Task: estimate the HSE06 hybrid DFT result for the ruthenium hafnium germanide Ru2HfGe2 (I4/mmm) (remark: without LO-TO splitting).
Answer: highest optical phonon frequency at Γ 325 cm-1

Task: estimate the r2SCAN meta-GGA result for Mg3Cd2S2Te3 (R3m) ((0001) in-plane biaxial strain of +2%, no out-of-plane cell relaxation) (remark: without LO-TO splitting).
Answer: highest optical phonon frequency at Γ 301 cm-1

Task: estimate the DFT-LDA result for B2 GaCo (+2% strain along [001], no Poisson relaxation).
Answer: lowest q = 0 optical phonon frequency ν_opt (minus sign if imaginary) 237.1 cm-1

Q: What does SCAN give for the Sc-Co-Al compound Sc2CoAl8 (P4/mmm)?
A: The V/N is 16.3 Å^3/atom.

Task: estimate the DFT (PBEsol) result for the strontium magnesium arsenide SrMg2As2 (P-3m1) (+4.5% axial strain in the [0001] direction).
Answer: avg. transverse strain εT -0.783 %

Q: What does HSE06 hybrid DFT give for the hafnium tungsten nitride Hf2W2N3 (Imm2)?
A: The mean density of states in a window of roughly ±0.2 eV centred on EF is 0.406 states/eV per atom.

Q: What does DFT (PBEsol) give for the Zr-Nb-Au compound Zr2NbAu (P4/mmm)?
A: The lowest q = 0 optical phonon frequency ν_opt (minus sign if imaginary) is 103.6 cm-1, the basal-plane ρe-ph at 300 K is 30.64 micro-ohm cm, the phonon resistivity ρph parallel to c at T = 300 K is 33.73 micro-ohm cm, the electron-phonon coupling constant λ is 0.784 and the electron mean free path at 300 K is 3.153 nm.

Q: What does r2SCAN50 give for Al3InP3Sb (P3m1) (in the InAl3P3As lattice)?
A: The calculated direct band gap is 3.260 eV.

Task: estimate the DFT (PBEsol) result for the calcium lead tungsten oxide CaPb2WO6 (C2/m).
Answer: effective mass of electrons 0.78 mₑ

Task: estimate the SG4 result for the Pt-Au-Zn compound PtAu2Zn3 (P4/mmm).
Answer: V/N 14.9 Å^3/atom

Q: What does r2SCAN meta-GGA give for the W-Mo-Ni compound W2MoNi (P4/mmm)?
A: The product of resistivity and electron mean free path in the ab plane is 6.163 10⁻¹⁶ Ω m² and the ρλ product along [001] is 6.496 10⁻¹⁶ Ω m².

Q: What does DFT (PBEsol) give for the lead mercury sulfide Pb5HgS6 (P-3m1)?
A: The lowest q = 0 optical phonon frequency ν_opt (minus sign if imaginary) is 25.63 cm-1.

Q: What does r2SCAN meta-GGA give for Zn2LaCu (F-43m)?
A: The mean density of states in a window of roughly ±0.2 eV centred on EF is 0.402 states/eV per atom and the mean magnitude of the group velocity on the Fermi surface is 5.009 10⁵ m/s.

Task: estimate the MACE-MPA-0 (machine-learned potential) result for Sc2PBi (P63/mmc).
Answer: lowest q = 0 optical phonon frequency ν_opt (minus sign if imaginary) 55.07 cm-1

Task: estimate the PET-OMat-S (machine-learned potential) result for the Ca-Y-Pt compound CaYPt2 (P4/mmm) (+1.5% axial strain in the [001] direction).
Answer: ΔE vs. the undeformed cell 1.073 meV per atom and stress along the uniaxial loading direction (positive for tension) 1.080 GPa

Task: estimate the r2SCAN meta-GGA result for OsRuP4 (P2/m).
Answer: formation enthalpy -0.65 eV per atom

Q: What does PET-OMAD-S (machine-learned potential) give for Ti2ZrGeO8 (Cmmm)?
A: The V/N is 10.7 Å^3/atom.

Task: estimate the PET-OMat-S (machine-learned potential) result for the Hf-Sc-Au-Zn compound HfScAu8Zn2 (P-1).
Answer: transverse elastic wave velocity in the polycrystal 1.456 km/s and Debye temperature from elastic wave velocities 187.1 K

Task: estimate the MACE-MPA-0 (machine-learned potential) result for InSb2O4Br (P4/mmm).
Answer: G_Hill 34.88 GPa, Young's modulus (Voigt–Reuss–Hill average) 89.69 GPa, stiffness matrix element C11 172.9 GPa, stiffness matrix element C12 110.9 GPa, stiffness matrix element C13 26.14 GPa and stiffness matrix element C33 68.43 GPa

Task: estimate the optPBE-vdW result for the Hf-Cd compound HfCd (P4/nmm).
Answer: V/N 22.0 Å^3/atom

Task: estimate the HSE06 hybrid DFT result for Ge6SiC (Pm) (remark: doubtful: it includes the strain energy of another functional's geometry).
Answer: formation enthalpy 0.34 eV per atom

Task: estimate the HSE06 hybrid DFT result for HgCd3S2Te2 (P3m1) (-1% axial strain in the [0001] direction).
Answer: calculated direct band gap 0.275 eV

Q: What does HSE06 hybrid DFT give for the Ba-Sr-Au-Ag compound BaSrAuAg (F-43m)?
A: The lowest q = 0 optical phonon frequency ν_opt (minus sign if imaginary) is 42.05 cm-1.

Task: estimate the evGW0@r2SCAN result for MgCd3SeTe3 (Pmm2).
Answer: calculated band gap 2.02 eV